Computed values

Calculations on Mg3Au2Al5 (space group P-1, #2) with r2SCAN yield an energy above competing phases of 26 meV/atom, a cohesive energy of 3.29 eV/atom and a states at Fermi level of 0.23 per eV per atom.
With r²SCAN+rVV10, we obtain for Bi2Ge2S5 (space group P21/m, #11) a volume of 23 Å³/atom.
With r²SCAN+U, we obtain for ZrTiF6 (space group Fm-3m, #225) a calculated band gap of 1.3 eV.
Calculations on LaYCo2Ru2 (space group P-4m2, #115) with PBEsol (remark: the magnetic order is undecided) yield a magnetic moment of 0.0 μB/atom.
With HSE06, we obtain for Mg2Mn3O8 (space group R-3m, #166) a calculated band gap of 4.1 eV.
Calculations on LiSi2N3 (space group P61, #169) with HSE06 yield a calculated least direct gap of 5.67 eV, a density of 3.07 g/cm³ and an energy above competing phases of 56 meV/atom.
With r²SCAN+rVV10, we obtain for AuTaWTe5 (space group Pm, #6) a formation energy of -0.2 eV/atom.
Calculations on Cs2Cu3AuF11 (space group P1, #1) with r²SCAN+U yield a magnetic moment of 0.1 μB/atom.
Calculations on Mg3SbN (space group P63/mmc, #194) with r2SCAN yield a volume of 17 Å³/atom.
With r2SCAN, we obtain for Cu12Fe17OsO40 (space group C2/m) a volume of 11 Å³/atom.
Calculations on LaVP2 (space group P4/nmm, #129) with r²SCAN+rVV10 yield a volume of 19 Å³/atom.
With r2SCAN, we obtain for Mn2BN (space group P63/mmc, #194) a shear modulus of 130 GPa and a Young's modulus of 314 GPa.
With r2SCAN, we obtain for the (01-15) surface of SrNi4O8 (space group R-3m) (remark: may be polar) a surface energy of 0.9 J/m2.
Calculations on Hf2Ti3Co2Pd13 (space group P4/mmm, #123) with r2SCAN (remark: the magnetic order is undecided) yield a largest atomic moment of 1.66 μB, a magnetisation of 0.00 T, a size of the spin polarisation at Fermi level of 0.00 % and a lead of parallel spins over the best other order of -1 meV per magnetic atom.
With r2SCAN, we obtain for Mn2Pd3S6 (space group R-3m, #166) a volume of 21 Å³/atom.
With r2SCAN, we obtain for Pa6GaSi (space group Fm-3m, #225) a bulk modulus of 110 GPa.
Calculations on Co(SO4)F (space group P-1, #2) with r²SCAN+U+rVV10 yield a shear modulus of 36 GPa and a Young's modulus of 89 GPa.
Calculations on Cu5InO4 (space group P-1, #2) with r2SCAN yield a volume of 13 Å³/atom.
With r2SCAN, we obtain for LaYH4 (space group I41/amd, #141) a magnetic moment of 0.0 μB/atom.
Calculations on Ba3B16O8 (space group C2, #5) with r2SCAN yield a density of 4.01 g/cm³ and a cohesive energy of 6.31 eV/atom.
With r²SCAN+rVV10, we obtain for ScSbN (space group C2/m) a magnetic moment of 0.0 μB/atom.
With r2SCAN, we obtain for In2MoO3 (space group P-1, #2) a formation energy of -1.5 eV/atom.
Calculations on YZn2MoO6 (space group P21/c, #14) with r2SCAN yield a formation energy of -2.3 eV/atom.
With r²SCAN+rVV10, we obtain for RuIrO4 (space group Cmmm, #65) a largest atomic moment of 0.48 μB, a magnetisation of 0.00 T, a size of the spin polarisation at Fermi level of 0.00 % and a lead of parallel spins over the best other order of -14.5 meV per magnetic atom.